Computed values

formula & case & theory & remark & result \\
\hline
pair of neutral Cr and Zr atoms in vacuum & lowest electronic state found, relative to the separate atoms & scalar-relativistic Hartree-Fock & not checked against measurements & interaction energy ΔE$_{int}$ at 2 Å 2.711 eV \\
pair of neutral H and Os atoms in vacuum & lowest electronic state found, relative to the separate atoms & scalar-relativistic PBE0 & not checked against measurements & interaction energy ΔE$_{int}$ at 0.3 Å 508.7 eV; interaction energy ΔE$_{int}$ at 0.35 Å 350.1 eV; interaction energy ΔE$_{int}$ at 0.4 Å 248.4 eV \\
pair of neutral Te and Ba atoms in vacuum & lowest electronic state found, relative to the separate atoms & scalar-relativistic MP2 & not checked against measurements & interaction energy ΔE$_{int}$ at 1 Å 341.4 eV; interaction energy ΔE$_{int}$ at 1.1 Å 231.0 eV; interaction energy ΔE$_{int}$ at 1.2 Å 160.2 eV; interaction energy ΔE$_{int}$ at 1.3 Å 112.9 eV; interaction energy ΔE$_{int}$ at 1.4 Å 80.14 eV; interaction energy ΔE$_{int}$ at 1.5 Å 56.75 eV \\
pair of neutral Ru and Pt atoms in vacuum & lowest electronic state found, relative to the separate atoms & scalar-relativistic MP2 & not checked against measurements; lacks spin-orbit coupling, which matters here; less sure, as one determinant describes the pair poorly & interaction energy ΔE$_{int}$ at 2.2 Å -2.910 eV \\
pair of neutral F and Ar atoms in vacuum & lowest electronic state found, relative to the separate atoms & scalar-relativistic r2SCAN & not checked against measurements & interaction energy ΔE$_{int}$ at 0.35 Å 1062.4 eV; interaction energy ΔE$_{int}$ at 0.4 Å 776.2 eV; interaction energy ΔE$_{int}$ at 0.45 Å 587.7 eV; interaction energy ΔE$_{int}$ at 0.5 Å 450.0 eV; interaction energy ΔE$_{int}$ at 0.6 Å 254.6 eV; interaction energy ΔE$_{int}$ at 0.7 Å 143.0 eV \\
an isolated pair of neutral Co and Cu atoms & lowest electronic state found, relative to the separate atoms & scalar-relativistic ωB97M-V & not checked against measurements & interaction energy ΔE$_{int}$ at 1.2 Å 30.23 eV; interaction energy ΔE$_{int}$ at 1.3 Å 19.00 eV; interaction energy ΔE$_{int}$ at 1.4 Å 11.74 eV; interaction energy ΔE$_{int}$ at 1.5 Å 6.900 eV; interaction energy ΔE$_{int}$ at 1.6 Å 3.731 eV; interaction energy ΔE$_{int}$ at 1.8 Å 0.373 eV \\
an isolated pair of neutral Si and K atoms & lowest electronic state found, relative to the separate atoms & scalar-relativistic PBE0 & not checked against measurements & interaction energy ΔE$_{int}$ at 0.45 Å 883.8 eV; interaction energy ΔE$_{int}$ at 0.5 Å 657.1 eV; interaction energy ΔE$_{int}$ at 0.6 Å 391.8 eV; interaction energy ΔE$_{int}$ at 0.7 Å 254.2 eV; interaction energy ΔE$_{int}$ at 0.8 Å 175.0 eV; interaction energy ΔE$_{int}$ at 0.9 Å 121.7 eV \\
pair of neutral Ru and Te atoms in vacuum & lowest electronic state found, relative to the separate atoms & scalar-relativistic r2SCAN & not checked against measurements & interaction energy ΔE$_{int}$ at 0.35 Å 8751.7 eV; interaction energy ΔE$_{int}$ at 0.4 Å 6029.6 eV; interaction energy ΔE$_{int}$ at 0.45 Å 4351.0 eV; interaction energy ΔE$_{int}$ at 0.5 Å 3237.8 eV; interaction energy ΔE$_{int}$ at 0.6 Å 1851.3 eV; interaction energy ΔE$_{int}$ at 0.7 Å 1064.3 eV \\